Crystal; Space group; System; Method; Remark; Result; experimental value
M'-type dysprosium tantalate; -; -; PBEsol; not the ground state; total magnetic moment per atom 0.83 μ_B/atom; -
trigonal PbRuTeO₆; No. 149; neutral interstitial Pb, supercell size: 27 atoms, reference: pure elements; HSE06; doubtful: it includes the strain energy of another functional's geometry; E_f 1.25 eV; -
tetragonal Rb₂ZrCl₄Br₂(101) surface; No. 87; 11.9 Å slab; HSE12; -; electron affinity 2.82 eV; -
Na2Fe2OSe2; I4/mmm; (100) surface, 4.0 Å film; HSE06; doubtful; calculated E_g 1.74 eV; -
monoclinic TiSn₂PtS₈; No. 10; neutral S vacancy (next to 2 Sn and 1 Ti), 24-atom supercell; r2SCAN+D3(BJ); -; "mean outward relaxation of the nearest neighbours around the defect 0.069 Å; largest displacement of a host atom 0.338 Å"; -
BaHBr2; P2/m; neutral Br vacancy (14-fold site), 32-atom cell; LDA; -; "net spin magnetization integrated over the cell 1 Bohr magnetons; max. atomic spin moment m_s 0.023 Bohr magnetons"; -
orthorhombic SrCa₂Te₃; No. 71; -; r2SCAN; doubtful; electron band mass 0.36 m₀; -
A15 Ta₃Au; No. 223; -; GAM; -; density of states N(E) averaged over approximately E_F ± 0.4 eV 1.146 states/eV per atom; -
tetragonal chromium monoboride; -; -; HSE06; -; calculated E_g 0.00 eV; CrB (orthorhombic, Bf type, Cmcm): band gap = 0 eV (metallic, no gap)
orthorhombic In₇NP₆; No. 44; neutral P vacancy (site 2 of 3), supercell size: 28 atoms, reference: pure elements; r2SCAN; -; E_f 2.53 eV; -
La2AgCu3Al4; P-4m2; Au substituting for Ag, 1 in 4; HSE06; -; substitution energy -1.10 eV; -
tetragonal ZrVSb(100) surface; No. 139; 8.0 Å slab; PBEsol; -; E_surf 1.71 J/m2; -
rhombohedral Ba₂AuSi; No. 160; -; PET-MAD-S 1.6 (machine-learned potential); -; cell volume per atom 39.9 Å3/atom; -
tetragonal Th₃NpO₄Se₄; No. 107; -; r2SCAN; doubtful: it includes the strain energy of another functional's geometry; ΔH_mix relative to NpOSe (P4/nmm) and ThOSe (P4/nmm) 17.06 meV per atom; -
orthorhombic Na₃AlAs₂; No. 72; -; HSE06; -; "calculated largest E_g near the Fermi energy 1.633 eV; calculated gap between the highest occupied and lowest unoccupied levels 1.633 eV"; -
rhombohedral Mg₂Fe₃P; No. 166; -; PET-OMat-S (machine-learned potential); not the ground state; "C44 66.01 GPa; Hill-averaged Poisson ratio 0.200"; -
hexagonal ZrAuCu; No. 187; -; r2SCAN; -; density of states N(E) averaged over approximately E_F ± 0.4 eV 0.598 states/eV per atom; -
triclinic In₇GaSe₄S₄; No. 1; Br atom occupying a Se lattice site (site 1 of 4), 1 out of 8; HSE06+D3(BJ); -; calculated gap between the highest occupied and lowest unoccupied levels 0.000 eV; -
cubic francium astatide(110) surface; No. 221; 13.2 Å slab; HSE06; -; calculated E_g 3.28 eV; -
Sc3GaAlN5; Imm2; (010) surface, 8.8 Å film; HSE06; -; calculated E_g 1.97 eV; -
rhombohedral LaTlSSe(112̄0) surface; No. 160; 10.7 Å slab; rMS-RPBEl; -; electron affinity 2.30 eV; -
RbZnP; P63/mmc; (11-20) surface, 10.1 Å film; HISS; -; calculated E_g 2.07 eV; -
tetragonal Ti₃MoC₄(100) surface; No. 139; 6.4 Å slab; HSE06; -; calculated E_g 0.00 eV; -
tetragonal Ti₄Ru₅Al; No. 123; -; HSE06; -; calculated E_g 0.00 eV; -